Computed values

[DFT (r2SCAN)] BaSr3Ti4O12 (barium strontium titanium oxide) (space group P4/mmm), (001) surface: surface energy = 1.10 J/m²
[DFT (r2SCAN)] Nb2IrAl3 (space group P63/mmc): elongation of the equilibrium shape = 1.24, flatness of the equilibrium shape = 1, mean surface energy of the equilibrium shape = 2.17 J/m², formation energy of a 5 nm particle = -0.437 eV per atom, sphericity of the equilibrium shape = 0.95
[DFT (r2SCAN)] TbNi4Si (terbium nickel silicide) (space group Cmmm): formation energy = -0.60 eV per atom
[DFT (r2SCAN)] Zr8C5 (zirconium carbide) (space group R-3m), (01-15) surface: surface energy = 2.21 J/m²
[r²SCAN+rVV10] Sr2Hf3O8 (strontium hafnium oxide) (space group C2/m), (100) surface: surface energy = 0.97 J/m²
[DFT (r2SCAN)] AcPt2In (space group Pnma): formation energy = -1.04 eV per atom
[r²SCAN+rVV10] SrCd2Sb2 (space group P-3m1): density = 6.11 g/cm³, energy above competing phases = -60 meV/atom, cohesive energy = 2.68 eV/atom
[DFT (r2SCAN)] Tm2InTe (thulium indium telluride) (space group Cmcm): formation energy = -1.03 eV per atom
[HSEsol] ZnSnSb2 (space group I-42d): formation energy = -0.10 eV per atom
[r²SCANh] Ga2SnTe (gallium tin telluride) (space group I-42d): volume = 29.7 Å³ per atom
[DFT (r2SCAN)] Mg18Hg17BeS36 (space group C2): volume = 23.9 Å³ per atom
[DFT (r2SCAN)] TiVO4 (titanium vanadium oxide) (space group C2/m), (201) surface: surface energy = 0.47 J/m²
[DFT (r2SCAN)] α-Sr3(PO4)2 (space group R-3m): density = 4.52 g/cm³, energy above competing phases = -48 meV/atom, cohesive energy = 5.84 eV/atom; vs experiment: density = 4.53 g/cm³ (trigonal)
[DFT (r2SCAN)] Sc15Mo8ReO48 (scandium molybdenum rhenium oxide) (space group Fmm2): bulk modulus = 199 GPa
[DFT (r2SCAN)] WMnPt6 intermetallic (space group P4/mmm): largest atomic moment = 4.24 μB, magnetisation = 0.00 T, size of the spin polarisation at Fermi level = 0.00 %, lead of parallel spins over the best other order = -15 meV per magnetic atom
[DFT (r2SCAN)] MgScAlO4 (magnesium scandium aluminum oxide) (space group P21/m): density = 3.52 g/cm³, energy above competing phases = 31 meV/atom, cohesive energy = 6.35 eV/atom